r2SCANh gives Se substituting for Te (site 6 of 6) in BiIn2SbTe6 (Cm) (1 in 18) a calculated widest gap in the density of states around E_F of 0.461 eV and a calculated energy of the lowest unoccupied state relative to the highest occupied state of 0.461 eV. DD-RSH-CAM predicts that As substituting for Te (site 3 of 5) in W4Se3Te5 (P3m1) (1 in 15) (remark: doubtful) has a calculated widest gap in the density of states around E_F of 0.829 eV, a total spin magnetic moment of the cell of 0.500 μB and a largest local spin magnetic moment μ_spin of 0.096 μB. LDA gives orthorhombic manganese(II) selenide (MnSe) (Amm2, orthorhombic) a calculated widest gap in the density of states around E_F of 0.674 eV and a calculated energy of the lowest unoccupied state relative to the highest occupied state of 0.674 eV. In experiments on MnSe (NaCl type, Fm-3m), the band gap is 2.5 eV. GW (G0W0 from HSE06) gives orthorhombic CoVO4 (Cmcm, orthorhombic) a calculated widest gap in the density of states around E_F of 3.465 eV and a calculated energy of the lowest unoccupied state relative to the highest occupied state of 3.465 eV. DD-RSH-CAM predicts that Si-site vanadium (site 5 of 5) in triclinic CaSi2O5 (P-1, triclinic) (1 in 8) has a calculated widest gap in the density of states around E_F of 6.827 eV, a calculated energy of the lowest unoccupied state relative to the highest occupied state of 6.827 eV, a total spin magnetic moment of the cell of 1 μB and a largest local spin magnetic moment μ_spin of 0.986 μB. r2SCAN gives tetragonal CuIn5S4Se4 (P-42m, tetragonal) a calculated widest gap in the density of states around E_F of 0.615 eV and a calculated energy of the lowest unoccupied state relative to the highest occupied state of 0.615 eV. As measured, CuIn5S4Se4 (phase not stated) has a band gap of 1.3 eV (film, spray-pyrolysed). N12-SX gives a neutral As vacancy in LiBeAs (P63mc) (72-atom cell) a calculated widest gap in the density of states around E_F of 1.155 eV, a total spin magnetic moment of the cell of 1 μB and a largest local spin magnetic moment μ_spin of 0.142 μB. HSE06 gives a neutral P vacancy in tetragonal Ga3N2P (I-4m2, tetragonal) (30-atom cell) a calculated widest gap in the density of states around E_F of 1.448 eV and a calculated energy of the lowest unoccupied state relative to the highest occupied state of 0.000 eV. HSE06 predicts that a neutral Te vacancy (4-fold site) in rhombohedral ScAgTe2 (R3m, rhombohedral) (28-atom cell) has a calculated widest gap in the density of states around E_F of 1.199 eV and a calculated energy of the lowest unoccupied state relative to the highest occupied state of 1.199 eV. HSE06 gives monoclinic Ga5P2As2Sb (C2, monoclinic) a calculated widest gap in the density of states around E_F of 1.676 eV and a calculated energy of the lowest unoccupied state relative to the highest occupied state of 1.676 eV. HSE06 predicts that a neutral Cd-on-Hg antisite in CdHgGeSe4 (I-4) (35-atom cell) has a calculated widest gap in the density of states around E_F of 1.672 eV and a calculated energy of the lowest unoccupied state relative to the highest occupied state of 1.672 eV. HISS predicts that O-site S in cubic CaLa2O4 (Fd-3m, cubic) (1 in 32) has a calculated widest gap in the density of states around E_F of 4.989 eV and a calculated energy of the lowest unoccupied state relative to the highest occupied state of 4.989 eV.